Simulation summary

ferroelectric Pca2_1 ZrO2(111) film sandwiched between Ru(0001) electrodes under short-circuit conditions, 6 cation planes thick, hcp Ru strained to fit the film, abrupt single-domain model, polarization counted from cubic fluorite, with 1/2 N added for each outermost cation at its top interface, polarized toward the top interface by HSE06 band edges on the r2SCAN+rVV10 line-up (remark: this method missed its lab check) → conduction-band offset from the electrode Fermi level (P away from the interface) 2.10 eV, electron barrier height for polarization directed toward the interface 2.45 eV, Φ_p (P pointing away from the interface) 3.43 eV, φ_Bp at the interface where P points from the film into the electrode 3.08 eV